Within DFT (PBEsol), Fe6CoPt2Ni (P4mm) is found to have a net moment of 1.92 μB per atom. Within DFT (PBEsol), BaO8SiV2 (No. 164) is found to have a calculated band gap of 2.96 eV.